intermetallic Sc2Ni3Al5 in Cmc21 | r2SCAN meta-GGA | ε1 at 633 nm -0.57 | imaginary relative permittivity (2nk) at 633 nm 20
intermetallic Sr2Ir2ZnGa in Ibam | r2SCAN meta-GGA | ε1 at 633 nm -1.3 | imaginary relative permittivity (2nk) at 633 nm 18